Computed values

formula & space group & theory & Δn(ω→0) in the IPA & long-wavelength refractive index (IPA) \\
\hline
lithium tantalum oxide (Li$_4$Ta$_2$O$_5$) & Pmma & r²SCAN+rVV10 with independent particles and HSE06's gap, at long wavelengths & 0.618 & 2.40 \\